formula & space group & functional & remark & mixing enthalpy with respect to I$\bar{4}$ Hg$_{2}$GeTe$_{4}$ and I$\bar{4}$ Zn$_{2}$GeTe$_{4}$ [meV per atom] \\
\hline
ZnHgGeTe$_{4}$ & C2 & Hartree-Fock & doubtful: it includes the strain energy of another functional's geometry & 10.35 \\